Calculated properties

We ran rigid-ion Morse (force field) on rutile (TiO2) and found that its ΔE relative to P3121 is -72.86 meV/atom.